{"formula": "gaseous Mo(O2CH)2⁻", "case": "rearranged, anion of: bis(formato)molybdenum", "xc": "ωB97M-V//ωB97X-D3(BJ)", "remark": "a ground state's spin is unsure", "ground-state spin multiplicity": 6}
{"formula": "rearranged hydroxyl-terminated (OH) hexagonal La2O3(0001) slab in which Cl atoms replace 0.8 OH groups per nm²", "case": "reaction OH(surface) + HCl(g) → Cl(surface) + H2O(g), periodic surface cell, 1.20 nm² in area", "xc": "r²SCAN+rVV10", "remark": "not checked against measurements", "mean reaction energy (from zero up to this coverage) [eV]": -1.46}
{"formula": "transition state in the aqueous oxidation of the Si-Si bond of SiH(SiH3)2-SiH3 (a cluster model of silicon) by H2SO5", "case": "3 further explicit waters, etchant at 1 mol/L, its parts already together, one-step oxidation; at this point: 2 Si-O bonds form, Si-Si breaks, O-O breaks and 2 H transfers", "xc": "B3LYP-D4/C-PCM", "Si-Si distance (bond to the leaving group) [Å]": 2.464, "magnitude of the imaginary frequency [cm-1]": 576, "Si-O distance (forming bond) [Å]": 2.652, "angle between the forming bond and the bond to the leaving group [degrees]": 47}
{"formula": "SiHI adsorbed on Si-terminated IrSi(011) (axes b < a < c)", "xc": "rev-vdW-DF2", "shortest bond from adsorbate Si to surface Ir [Å]": 2.33, "shortest bond from adsorbate I to surface Si [Å]": 2.77, "Si-H bond length within the adsorbate [Å]": 1.50, "Si-I bond length within the adsorbate [Å]": 2.64}
{"formula": "nickel monoaluminide", "sg": "No. 221", "case": "V_Al–F complex, F adjacent to 2 Al, after one Ni hops from its regular site into the Al vacancy", "xc": "r²SCAN", "Bader charge of F [e]": -1.00, "Bader volume of F [Å³]": 10.1}
{"formula": "bare copper(111)", "case": "AlCl3 adsorbed on a full inhibitor layer of butanethiol (bound by BuSH → C4H9S* + ½ H2; 6.1 per nm²), less one molecule per cell,, 1.48 nm² of surface per supercell", "xc": "transition-state theory on rev-vdW-DF2//r²SCAN+rVV10", "remark": "not checked against measurements; the adsorbed precursor has a lower state, perhaps behind a barrier; with estimated vibrations", "Arrhenius activation energy of molecular desorption (250 °C) [eV]": 0.36, "log10 of the rate constant of molecular desorption in s⁻¹ (150 °C)": 11.7, "log10 of the rate constant of molecular desorption in s⁻¹ (250 °C)": 12.6}
{"formula": "free pair of neutral beryllium and iron atoms", "case": "lowest-energy state found, with respect to the isolated atoms", "xc": "scalar-relativistic MP2", "remark": "not checked against measurements", "interaction energy (0.35 Å apart) [eV]": 616.6, "interaction energy (0.4 Å apart) [eV]": 436.6, "interaction energy (0.45 Å apart) [eV]": 319.7, "interaction energy (0.5 Å apart) [eV]": 239.1, "interaction energy (0.6 Å apart) [eV]": 135.7, "interaction energy (0.7 Å apart) [eV]": 76.37}
{"formula": "clean TiN(100)", "case": "reaction Mo(NtBu)2(NMe2)2 → C12H29MoN4* + H* (by C-H scission, with the H going to the surface's N; Mo(NtBu)2(NMe2)2 = bis(tert-butylimido)bis(dimethylamido)molybdenum), 1.78 nm² of surface per supercell", "xc": "r²SCAN+rVV10", "remark": "other bonds change too", "Bader charge of the reacting Ti atom at the transition state [e]": 1.89, "Bader charge of the reacting N atom at the transition state [e]": -1.71, "Bader charge of the reacting C atom at the transition state [e]": -0.39, "Bader charge of the reacting H atom at the transition state [e]": 0.37}
{"formula": "zinc blende GaN with Zn on 16.7% of the cation sites and Hf on 16.7% of the cation sites", "case": "stress-free, one quasi-random Ga32Zn8Hf8N48 cell", "xc": "r²SCAN+rVV10", "remark": "not checked against measurements", "lattice constant a [Å]": 4.578}
{"formula": "gas-phase dissociative ionization e⁻ + InMe2(NMe3) → InMe2 + NMe3⁺ + 2 e⁻", "xc": "ωB97M-V//ωB97X-D3(BJ)", "remark": "not checked against measurements", "thermochemical threshold energy at 0 K [eV]": 8.41}
{"formula": "N on O's site in amorphous In-Ga oxide (In:Ga = 2:1)", "case": "at an O site originally bonded to Ga at 1.86 Å, Ga at 1.94 Å, In at 2.26 Å, Fermi level at the conduction band minimum, against ½N2 and ½O2", "xc": "r²SCAN", "remark": "a learned potential made the glass; not checked against measurements, and a related check on crystals missed; one site in one model", "formation energy (charge +1) [eV]": 4.79, "formation energy (charge -1) [eV]": 4.07}
{"formula": "InGaZnO4", "sg": "P2/m", "case": "Se on O's site, Ga and Zn ordered in rows, charge +4, on the O site with 1 Ga at 1.94 Å and 3 In at 2.21 to 2.23 Å, atom: In with 5 O at 2.05 to 2.30 Å, 1 Se at 2.52 Å, 1 Zn at 2.97 Å and 1 Ga at 3.00 Å, 2.5 Å from the defect", "xc": "PBEsol ΔSCF on r²SCAN geometries", "remark": "such values missed their lab check, which had only other elements", "core-level In 3d binding-energy shift (relative to the same site in the perfect crystal) [eV]": 1.35, "core-level In 3d binding-energy shift (relative to the mean over In's sites in the perfect crystal) [eV]": 1.32}
{"formula": "gas-phase reaction MgEtCl → MgCl + Et", "xc": "a collision-limit estimate on PBE0-D3(BJ)", "remark": "not checked against measurements", "log10 of an upper bound on the high-pressure rate constant in s⁻¹ (200 °C)": -6.0, "log10 of an upper bound on the high-pressure rate constant in s⁻¹ (300 °C)": -1.8, "log10 of an upper bound on the high-pressure rate constant in s⁻¹ (400 °C)": 1.2}
{"formula": "gaseous 2,2,2-trifluoroethanol (CF3CH2OH)", "case": "C atom (bonded to 3 F and C), isolated, in vacuum", "xc": "r²SCAN on r²SCAN+rVV10 geometries", "Bader charge of C (ground state) [e]": 1.81, "Bader charge of C (with the core hole, counting its charge) [e]": 0.86}
{"formula": "2-atom Pt nanocluster on the CH3-capped Si(111) surface, one CH3 per top Si atom", "case": "minimum-energy configuration found, non-reacted with the surface", "xc": "HSE06+D3(BJ)//r²SCAN+rVV10", "remark": "the same calculation in r2SCAN+rVV10 missed its lab check; rests on an intact structure that is metastable against reacting with the surface", "binding energy per atom against free atoms (positive if bound) [eV]": 1.98}
{"formula": "bare tungsten(110)", "case": "reaction Hf(OiPr)4 → Hf(OiPr)3* + OiPr* (Hf(OiPr)4 = tetraisopropoxohafnium) at a full inhibitor layer of butanethiol (bound by BuSH → C4H9* + S* + ½ H2; 2.7 per nm²), 1.48 nm² supercell, gas pressure 10 Pa", "xc": "transition-state theory on rev-vdW-DF2//r²SCAN+rVV10", "remark": "not checked against measurements; an unconfirmed saddle; its electronic state is in doubt; the inhibitors move aside, over an unknown barrier; the product can fall back, so it assumes a further step that takes 1 s; with estimated vibrations", "log10 of the net rate per site in s⁻¹, ignoring competing reactions (150 °C)": -9.9, "log10 of the net rate per site in s⁻¹, ignoring competing reactions (250 °C)": -11.2, "log10 of the net rate per site in s⁻¹, ignoring competing reactions (350 °C)": -12.4}